With HSE, we obtain for rutile SnO2 (P42/mnm) a calculated lowest direct bandgap of 2.92 eV and a calculated band gap including spin-orbit coupling of 2.92 eV. Experimentally, it has a band gap of 3.54 eV (rutile, 298 K, direct) and a band gap of 3.6 eV (bulk).
Calculations on the (10-14) surface of NaInS2 (R-3m) with r2SCAN+rVV10 yield an E_vac − E_CBM (semilocal DFT) of 3.37 eV and a VBM depth below vacuum (semi-local functional) of 5.73 eV.
With NEVPT2, we obtain for delafossite CuScO2 (R-3m) a position of the Cr³⁺ ⁴T_2 absorption band of 2.07 eV and a ⁴A2→⁴T1(F) transition energy of Cr³⁺ of 3.08 eV.
With the study of a defect (r2SCAN+rVV10, along one configuration coordinate), we obtain for Co replacing In in CdInPS (R3m) a defect luminescence FWHM at 300 K of 0.24 eV and a defect Huang-Rhys factor S of 5.7.
Calculations on BaNi2(AsO4)2 (R-3) with r2SCAN+U, for its lowest face yield a surface energy of 0.60 J/m2 and a surface IP of 5.19 eV.
With r²SCAN, we obtain for ErZnAsO (P4/nmm) (remark: 4f moments left out) a net magnetic moment μ of 0.00 Bohr magnetons per atom.
Calculations on the (001) surface plane of TlAgS (thallium silver sulfide) (Pnma) with the study of adsorption in HSE06 (starting from r2SCAN's structures) yield a DFT-HSE06 adsorption energy of atomic oxygen of 1.96 eV, a DFT-HSE06 adsorption energy of atomic sulfur of 0.56 eV and an oxygen adsorption energy minus sulfur adsorption energy with the HSE06 hybrid functional of 1.40 eV.
Calculations on Li5GaGe2O8 (Cc) with HSE yield a calculated VBM–CBM gap of 5.39 eV.
With r²SCAN, we obtain for a neutral Co monovacancy in intermetallic ScCo2Ga (Fm-3m) a total magnetic moment change ΔM upon vacancy formation of 0.09 μB.
With r²SCAN, we obtain for a Li interstitial defect in Ca2SnO4 (calcium tin oxide) (Pbam) (remark: may include the filling of a band) a binding energy for single-Li insertion of -1.18 eV and an intercalation voltage for one added Li atom of -1.18 V.
With r²SCAN, we obtain for a neutral Cu vacancy in Cu4TiTe4 (I-42m) (Cu-rich) a formation enthalpy of 0.38 eV.
Calculations on the (100) surface of Y2PtGe (P21/m) with r²SCAN yield a work function φ of 3.04 eV.
Calculations on K16Bi7AlCl40 (potassium bismuth aluminum chloride) (Cm) with HSEsol yield a calculated band gap including spin-orbit coupling of 3.56 eV, a ρ of 3.40 g/cm³ and a signed distance to the hull of all other phases (positive above) of 15 meV atom⁻¹.
With r2SCAN+U, we obtain for a F interstitial defect in CaFeO2 (calcium iron oxide) (P-421m) a relaxation volume of one F interstitial of 15.5 Å^3 and a change in total magnetic moment of the cell on adding one F atom of 1 μB.
With r²SCAN, we obtain for a dilute solid solution of lead in NbFeSi2 (niobium iron silicide) (Pbam) a Pb solution energy E_sol of 2.67 eV, a lead solution energy E_sol at saturation of 2.67 eV and a volume change per Pb solute atom of 13.5 Å^3.
With r²SCAN, we obtain for a neutral Ta monovacancy in ScTaGe (scandium tantalum germanide) (I4/mmm) a total magnetic moment change ΔM upon vacancy formation of 0.00 μB.
Calculations on Ba3Si2B6O16 (P-1) with HSE yield a calculated lowest direct bandgap of 7.54 eV.
With r²SCAN, we obtain for the (10-10) surface plane of hexagonal Li2O2 an ionisation energy of 3.64 eV.
With r²SCAN, we obtain for a neutral S vacancy in Na3AgS2 (Ibam) a total magnetic moment change ΔM upon vacancy formation of 0.00 μB.
Calculations on intermetallic La4PtCu3 (Pm) with r2SCAN, from the Fermi surface yield a mean plasma energy ħω_p of 2.87 eV.
With r²SCAN, we obtain for the (021) surface plane of PbZrF6 (lead zirconium fluoride) (C2/m) a surface energy γ of 0.38 J/m2.
Calculations on Pd5Ga2Si (palladium gallium silicide) (Pbam) with r²SCAN yield a G-modulus of 42 GPa and an E of 114 GPa.
Calculations on Mg2SnGeP4 (I-4) with G₀W₀@r2SCAN, before the exciton yield a calculated G0W0 band gap without excitonic effects of 2.46 eV.
With diffusion Monte Carlo on cohesion (with LDA's fixed nodes), we obtain for ZrGeO3 (R-3) a cohesive energy E_coh from diffusion quantum Monte Carlo of 6.21 eV per atom.